Calculated properties

crystal, symmetry, case, functional, remark, result, experimental value
beta-Ga2O3, C2/m, "As on O's site, charge 0, spin 1/2, on the O site with 3 Ga at a mean 1.91 Å, about Cs symmetry, nucleus: Ga with 4 O at 1.84 to 1.87 Å, 3.02 Å from the atom with the most spin, mean of 2 alike", r²SCAN on HSE06 geometries, this charge is never the stable one; the isotropic part lacks core polarization; in a test radical the isotropic part was over 25% off the all-electron value, isotropic ⁶⁹Ga hyperfine coupling a -31.3 MHz; axial ⁶⁹Ga hyperfine coupling b (A∥ = a + 2b) 1.60 MHz, -
"Me-amd loss from adsorbed Al(Me-amd)(C2H5), giving Al(C2H5)* + Me-amd*, on Al/Sc-terminated Al3Sc(111)", -, "Me-amd: N,N'-dimethylacetamidinate", rev-vdW-DF2, DFT didn't follow the whole path, Al-N distance in the transition state (breaking bond) 1.99 Å; magnitude of the transition state's imaginary frequency (rigid slab) 119 cm-1; net Bader charge on the adsorbate in the transition state -0.61 e; zero-point correction to the forward barrier 0.00 eV, -
4H-silicon carbide, -, "point defect Au_Si, on the 2b site with 4 C neighbours at a mean 1.89 Å", DD-RSH-CAM, a charge may not be stable, highest stable charge 2 e, -
elementary step BH2F* + * → BH2* + F* on Rh(111), -, -, RPBE//rev-vdW-DF2, not checked against measurements, reaction energy (each species adsorbed separately) -0.09 eV, -
perovskite-structured SmAlO3, -, "stress-free, space group Pnma, pseudocubic axes a ≤ b ≤ c", LDA, the same calculation in r2SCAN+rVV10 missed its lab check, soft-mode frequency along a 212 cm-1; soft-mode frequency along b 202 cm-1; soft-mode frequency along c 202 cm-1; soft-mode share of the ionic permittivity along a 0.65; soft-mode share of the ionic permittivity along b 0.35; soft-mode share of the ionic permittivity along c 0.35, -
amorphous Si3N4 with 4.3 NH2 and 4.3 NH per nm², -, "etch step (*N)3SiF + HF(g) + H2O(g) → (*N)2SiF2 + *NH + H2O(g) (HF breaking the Si-N back bond, with H2O as the proton's relay), at a site where one Si atom starts bonded to F at 1.59, N at 1.73, N at 1.76, N at 1.78 Å, 1.16 nm² cell", r²SCAN+rVV10, "not checked against measurements; one patch of a glass that a learned potential made; one site of one small amorphous model; the surface is metastable, as it has a lower form", "co-adsorption energy of both molecules before reaction (negative if bound) -1.53 eV; reaction energy (from the separated reactants to the separated products, at the best site found) -2.09 eV", -
[Sn(OH)6]²⁻ + HF ⇌ [SnF(OH)5]²⁻ + H2O in water, -, -, ωB97M-V/SMD//B3LYP-D4 with no outer waters, "not checked against measurements, and ωB97M-V/SMD's mean absolute error on binding constants is 8.1 log units", log10 of the equilibrium constant at 25 °C 11.2; standard Gibbs energy of reaction at 25 °C -63.9 kJ/mol, -
RuAl, Pm-3m, "free-standing 0.78 nm thick (111) film, 9 atomic layers, both faces Al-terminated, with 6.5 Cl atoms/nm² adsorbed in an ordered layer on the top face", RPBE on rescaled r²SCAN geometries, not checked against measurements, "adsorption energy per Cl atom (against ½ Cl2, negative if bound, without zero-point energy) -2.20 eV", -
dissociation of adsorbed cyclo[CH(SiH)CHCHCHCH] into adsorbed Cp and SiH on Si-terminated PtSi(011) (lattice parameters b < a < c), -, -, RPBE//rev-vdW-DF2, not checked against measurements, reaction energy (each species adsorbed separately) 0.32 eV, -
Si (silicon), -, "point defect C_i, in its lowest form at each charge", DD-r²SCAN, -, transition level above valence band (+1/0) 0.30 eV; pressure coefficient of the transition level's height above the valence band (+1/0) -10 meV/GPa; pressure coefficient of the transition level's depth below the conduction band (+1/0) -7 meV/GPa, "Si (Fd-3m): defect level above the valence band 0.27 eV (for C, interstitial, donor, (+/0))"
amorphous In-Ga-Zn oxide (In:Ga:Zn = 1:3:6), -, "Zn atom (bonded to 4 O; 2.65 Å from the defect) at interstitial H (charge -1; as a hydroxyl; nearest metals Ga at 2.4 Å, Zn at 2.6 Å, In at 2.7 Å, In at 2.7 Å and Zn at 3.0 Å)", HSE06 on r²SCAN geometries, "such values missed their lab check; a learned potential made the glass; metals trap two of the electrons, and in HSE06 such forms are almost never as stable as charge +1", quadrupole coupling C_Q of ⁶⁷Zn -13.8 MHz, -
a free-standing (010) film of 8 cation layers cut from brookite (Pbca) TiO2, -, "indexed on a 9.2 × 5.4 × 5.1 Å cell, bare", r²SCAN+rVV10, this method missed its lab check, "change from the bulk in the spacing between cation layers 1 and 2 (counted from the surface, mean of both faces) -0.9 %; change from the bulk in the spacing between cation layers 2 and 3 (counted from the surface, mean of both faces) 0.1 %; change from the bulk in the spacing between cation layers 3 and 4 (counted from the surface, mean of both faces) 0.0 %; change from the bulk in the spacing between cation layers 4 and 5 (counted from the surface, mean of both faces) 0.0 %", -
GaN (gallium nitride), P6_3mc, "interstitial F at the ⟨a+c⟩ mixed TD, Burgers vector 1/3⟨11-23⟩, line along [0001], glide plane (1-100), lowest core structure found, one defect per 10.4 Å of line", dielectric-dependent r²SCAN hybrid on r²SCAN geometries, "the same calculation in r2SCAN missed its lab check in Si; the core shifts or is rebuilt, so it depends on the defects' spacing; may not be converged with the cell's size", "binding energy to the dislocation (positive if they attract, Fermi level at mid-gap, charge 0 at the core and -1 in the bulk) 3.73 eV", -
gaseous NbFCl2⁺, -, "doublet, cation of: dichlorofluoroniobium", ωB97X-D3(BJ), -, Nb-F distance 1.801 Å; Nb-Cl distance (center to ligand) 2.188 Å; Cl-Nb-Cl angle 115 degrees; Cl-Nb-F angle 120 degrees, -
first transition state in the aqueous cleavage of the Sc-N bond of Sc(OH)2(H2O)-NHSc(OH)2(H2O) (a cluster model of ScN) by H2O2 (keeping its O-O bond), -, "3 further explicit waters, etchant at 1 mol/L, a path on which the metal first binds the new group; at this point: Sc-O forms", ωB97M-V/SMD//B3LYP-D4, -, Sc-N Wiberg bond order (bond to the leaving group) 0.45; intrinsic atomic orbital charge on the central Sc 1.38 e; intrinsic atomic orbital charge on the leaving N -1.01 e; Sc-O Wiberg bond order (forming bond) 0.06, -
NbN, P-6m2, interstitial Ru, optB86b-vdW on r²SCAN geometries, not checked against measurements, solution energy (against bulk Ru) 10.33 eV, -
the reaction Mo((CH3)3CN)(N(CH3)2)2* → Mo(N(CH3)2)2* + (CH3)3CN* on Mo(111), -, -, RPBE//rev-vdW-DF2, -, activation barrier from the adsorbed reactant 0.16 eV, -
N on O's site in amorphous Ga-Zn oxide (Ga:Zn = 5:1), -, "at an O site originally bonded to Ga at 1.87 Å, Ga at 1.93 Å, Ga at 1.95 Å", HISS, "a learned potential made the glass; not checked against measurements, and a related check on crystals missed; a single hole may be bound too weakly; one site in one model", transition level below conduction band (+1/0) 2.02 eV; transition level below conduction band (0/-1) 1.66 eV; transition level above valence band (+1/0) 2.28 eV; transition level above valence band (0/-1) 2.64 eV, -
a-InGaZnO4 at a low density of 5.53 g/cm³, -, "O atom (bonded to 1 In and 3 Zn; 3.88 Å from the defect) at an O vacancy holding two H (charge +2; as one H on metal and a hydroxyl; the missing O was bonded to 1 Ga and 2 Zn; nearest metals Ga at 2.1 Å, Zn at 2.2 Å, Zn at 2.5 Å, Zn at 3.3 Å and Ga at 3.9 Å)", r2SCAN, such values missed their lab check; a learned potential made the glass, quadrupole coupling C_Q of ¹⁷O 1.86 MHz; field-gradient asymmetry η 0.47, -
otherwise H-saturated Si(110), -, "reaction Si2H6(g) → SiH3* + SiH3* (dissociative adsorption) at two bonded surface atoms (bare Ge and bare Ge), 1.25 nm² cell", transition-state theory on HSE06-D3(BJ)//r²SCAN+rVV10 with a CCSD(T) cluster correction, r2SCAN+rVV10 missed its lab check on barriers, "log10 of the rate of crossing the barrier in s⁻¹ (from the gas at 1 Torr, per free site, 400 °C) -2.1; log10 of the rate of crossing the barrier in s⁻¹ (from the gas at 1 Torr, per free site, 600 °C) -1.3; log10 of the rate of crossing the barrier in s⁻¹ (from the gas at 1 Torr, per free site, 800 °C) -0.7; log10 of the rate of crossing the barrier in s⁻¹ (from the gas at 1 Torr, per free site, 1000 °C) -0.2; log10 of the rate constant of crossing the barrier in s⁻¹ (from the adsorbed state, 400 °C) 5.2; log10 of the rate constant of crossing the barrier in s⁻¹ (from the adsorbed state, 600 °C) 6.7", -
zero-bias MIM junction of FE Hf0.5Zr0.5O2(111) (Pca2_1) with Ru(0001) on both sides, -, "6 cation planes thick, ordered alloy, hcp Ru strained to fit the film, abrupt single-domain model, polarization counted from cubic fluorite, with 1 O removed for each outermost cation at its top interface, polarized away from the top interface, at the interface that the polarization points away from", r²SCAN+rVV10, not checked against measurements, areal density of contacts from the film's O to the electrode's Ru 2.2 per nm²; shortest length of contacts from the film's O to the electrode's Ru 2.22 Å; mean length of contacts from the film's O to the electrode's Ru 2.22 Å; areal density of contacts from the film's Hf to the electrode's Ru 17.7 per nm²; shortest length of contacts from the film's Hf to the electrode's Ru 2.57 Å; mean length of contacts from the film's Hf to the electrode's Ru 3.08 Å, -
regular Hf–O bond near the interface between amorphous SiO2 and amorphous HfO2 on top of it, -, "2.1 Å into the amorphous HfO2 from interface 1, total charge 0, reaction: Hf-O + H2 → Hf-H + H-O", HSE06 + transition-state theory with a kT/h prefactor, one path at one site in one model; not checked against measurements, log10 of the zero-point-corrected forward rate per second (at 125 °C) -11.4; log10 of the zero-point-corrected forward rate per second (at 400 °C) -1.3; log10 of the zero-point-corrected reverse rate per second (at 125 °C) 10.7; log10 of the zero-point-corrected reverse rate per second (at 400 °C) 11.8, -
"TiN(111) terminated by a full O overlayer where the next N plane would sit, with one H per three O", -, "reaction OH* + EtOH → OEt* + H2O (EtOH = ethanol), 0.93 nm² cell", rev-vdW-DF2//r²SCAN+rVV10, r2SCAN+rVV10 missed its lab check on barriers, activation barrier (from the adsorbed state) 2.35 eV; transition-state energy (relative to the separated reactants) 1.61 eV, -
the gas-phase dissociative ionization e⁻ + pyrimidine → C4H3N2⁺ (SMILES [c]1cncnc1) + H + 2 e⁻, -, -, B2GP-PLYP-D3(BJ)//ωB97X-D3(BJ), this method's mean absolute error is over its lab check's limit, thermochemical threshold energy at 0 K 13.65 eV, -